r2SCAN+rVV10 predicts that C24H37AuCl4O10 (No. 2) has a valence-band separation Ev1 − Ev2 of 0.03 eV.
r2SCAN meta-GGA gives LaPt2GeSb (No. 11) a volume-normalized absorption cross section of a small nanosphere in water (400–700 nm) of 16 μm²/μm³ and a volume-normalized absorption cross section of a small nanosphere in water (700–1350 nm) of 7.9 μm²/μm³.
r2SCAN meta-GGA gives BaTmPuO6 (P-31c) an ab-plane effective electron mass of 18 m_0 and an electron mass parallel to the c-axis of 26 m_0.
r2SCAN meta-GGA gives Mg13Mn (C2/m) a number of 3d electrons per manganese atom in filled states of 5.8 and a normalized first moment of the occupied Mn 3d projected density of states about EF of -3.21 eV.
r2SCAN+U gives lanthanum iron oxide (No. 99) a mean Bader effective charge QB of La of 2.17 e, a mean Bader effective charge QB of Fe of 1.89 e and a mean Bader effective charge QB of O of -1.36 e.
r2SCAN+U+rVV10 gives Mn3VCl8 (R-3m) a distance between the nearest vanadium and chlorine atoms of 2.50 Å and a distance between the nearest manganese and chlorine atoms of 2.53 Å.
r2SCAN meta-GGA predicts that disilver telluride (No. 19) has an absorptive part of the interband relative permittivity at 3 eV of 15 and an absorptive part of the interband relative permittivity at 5 eV of 9.2.
r2SCAN meta-GGA predicts that VCrP2 (No. 26) has a distance between the nearest vanadium and phosphorus atoms of 2.37 Å and a distance between the nearest chromium and phosphorus atoms of 2.41 Å.
r2SCAN meta-GGA gives MgHf12In3 (P4/mmm) an absorptive part of the interband relative permittivity at 3 eV of 13 and an absorptive part of the interband relative permittivity at 5 eV of 6.8.
r2SCAN meta-GGA predicts that HfMnCo4 (No. 216) has a log-log slope of magnetic moment versus volume of 0.90 and a modulus of hydrostatic compression of 173 GPa.
r2SCAN+rVV10 predicts that UOSeI (R3m) has a cell volume per atom of 24 A^3/atom.
r2SCAN meta-GGA gives Ba3In11 (No. 71) a rigidity modulus of 16.5 GPa, a modulus of elasticity in tension of 43.2 GPa, a Poisson's ratio (μ) of 0.31, a theoretical density of 6.60 g cm⁻³, a modulus of hydrostatic compression of 37.2 GPa and an AU of 0.39.